Simulation summary

According to r2SCAN, TcAg8Ge7Si8P24 [Cm] has a ρ of 4.21 g/cm³, an E_compound − E_competing phases of 64 meV per atom, a cohesive energy of the solid of 3.73 eV per atom and a DOS at E_F of 0.12 per eV per atom.
At the r2SCAN+rVV10 level, NbIn31Sb32 [P-43m, cubic] shows a ρ of 5.66 g/cm³, an E_compound − E_competing phases of 34 meV per atom, a cohesive energy of the solid of 2.96 eV per atom and a DOS at E_F of 0.00 per eV per atom.